## La5Au3 (P63/mcm), 197Au Mössbauer spectrum
r2SCAN results
ΔEQ(Au): -1.33 mm/s
zz component of the Au electric-field-gradient tensor in its principal axis system: -11.4 ×10²¹ V/m²
(Vxx − Vyy)/Vzz at the Au site: 0.80

## PdTa4S8 (P63/mmc)
r2SCAN results
elastic shear modulus: 44.8 GPa
Young's modulus: 113 GPa
universal anisotropy index A^U: 2.0

## In₄IrPtSr₂ (Amm2), 193Ir Mössbauer spectrum
r2SCAN results
ΔEQ(Ir): 2.38 mm/s
zz component of the Ir electric-field-gradient tensor in its principal axis system: 15.4 ×10²¹ V/m²
(Vxx − Vyy)/Vzz at the Ir site: 0.03

## lithium orthoniobate (P2/c), Nb_Li center, 2e site at (0, 0.09, 0.25), most favorable growth conditions for the defect
r2SCAN with HSE06 band edges results
remark: further charges may be stable
defect formation energy E^f for a mid-gap Fermi level: -2.13 eV

## Cd₄MgTe₅ (I-4m2)
r2SCAN+rVV10 results
298 K rms displacement ⟨u_c²⟩^(1/2) of magnesium atoms: 0.156 Å
root-mean-square displacement of magnesium perpendicular to the c axis at 298 K: 0.150 Å
298 K rms displacement ⟨u_c²⟩^(1/2) of cadmium atoms: 0.169 Å
root-mean-square displacement of cadmium perpendicular to the c axis at 298 K: 0.160 Å
298 K rms displacement ⟨u_c²⟩^(1/2) of tellurium atoms: 0.149 Å
root-mean-square displacement of tellurium perpendicular to the c axis at 298 K: 0.138 Å

## GaIrPdTi (I-4m2), 193Ir Mössbauer spectrum
r2SCAN results
ΔEQ(Ir): -1.24 mm/s
zz component of the Ir electric-field-gradient tensor in its principal axis system: -8.04 ×10²¹ V/m²
(Vxx − Vyy)/Vzz at the Ir site: 0.00

## CuNb13O33 (C2/m), Nb on Cu's site
r2SCAN with HSE06 band edges results
remark: further charges may be stable; By its imaginary polar vibration the perfect crystal would distort at 0 K, and these numbers are for the undistorted form
transition level (4+/3+) above Ev: 0.97 eV
transition level (4+/3+) below Ec: 1.01 eV
triple donor level (3+/2+) below Ec: 0.40 eV

## Mg₃Pd₂PtY₃ (P-62m)
r2SCAN results
zz component of the Y electric-field-gradient tensor in its principal axis system: 0.21 ×10²¹ V/m²

## IrMgO₆Pr₂ (P2₁/c)
r2SCAN results
zz component of the Ir electric-field-gradient tensor in its principal axis system: -28.7 ×10²¹ V/m²
(Vxx − Vyy)/Vzz at the Ir site: 0.15

## C15b Laves phase CaMgNi₄
r2SCAN results
stiffness constant D in the magnon dispersion E = Dq²: 579 meV Å²
A_exch: 3.9 pJ/m

## Al₅InTi₆ (Immm)
r2SCAN + spin-orbit coupling results
magnetic anisotropy energy density: 0.0041 MJ/m³
MAE: 0.0008 meV per magnetic atom

## BaMnSe₃Zn (Cmcm)
r2SCAN + spin-orbit coupling results
magnetic anisotropy energy density: 0.017 MJ/m³
MAE: 0.015 meV per magnetic atom

## AuBaGa₂Ir (P4/mmm)
r2SCAN results
zz component of the Ir electric-field-gradient tensor in its principal axis system: -2.17 ×10²¹ V/m²
(Vxx − Vyy)/Vzz at the Ir site: 0.00

## BeN₄Si₂Zn (I-4)
r2SCAN results
highest linear electro-optical (Pockels) coefficient: 0.17 pm/V
largest EO figure of merit n³r: 1.68 pm/V
largest electro-optic n³r normalised to the permittivity along the field: 0.19 pm/V

## CdHg₂SSe₂ (Cmc2₁)
r2SCAN+rVV10 results
zz component of the Hg electric-field-gradient tensor in its principal axis system: -3.31 ×10²¹ V/m²
(Vxx − Vyy)/Vzz at the Hg site: 0.65
absolute value of eQV_zz/h at the mercury nucleus: 31.0 MHz
highest zero-field quadrupole resonance frequency of the Hg nuclei: 16.5 MHz

## Hg₂Na (P6/mmm)
r2SCAN results
luminous transmittance of a 10 nm thick film: 45 %